## C14 HfCr2
PET-OMat-S (machine-learned potential) results
volume: 15 Å³ per atom

## rhombohedral Co5Pd in R32, uniaxial strain ε = -1% along [1-100]
BLYP results
density of states within about 0.2 eV of the Fermi level: 0.882 states/eV per atom
spin polarisation near the Fermi level: -68.70 %
largest spin moment on one atom: 1.667 μB

## zb-manganese arsenide
GGA-PBE results
magnetic moment: 1.7 μB per atom
observed: MnAs (phase not stated): saturation moment per atom = 1.7 μB (extrapolated to 50 at.% As and 0 K)

## monoclinic ordered InGa0.5Al0.5S3 in Cm
PBE+D3 results
electron effective mass: 0.17 electron masses

## sinoite (disilicon dinitride oxide)
BLYP+D3 results
electron effective mass: 0.52 electron masses

## orthorhombic Ti2ZnSn in Pmmm, external pressure of 4.5 GPa
GGA-PBE results
density of states within about 0.2 eV of the Fermi level: 0.730 states/eV per atom
mean Fermi velocity: 3.329 10⁵ m/s

## cubic cobalt in Fm-3m
LDA results
magnetic moment: 1.6 μB per atom
observed: saturation moment per atom = 1.7 μB (close-packed cubic)

## Ca2TiRuO6 in P4/mmm
r²SCAN results
magnetic moment: 0.2 μB per atom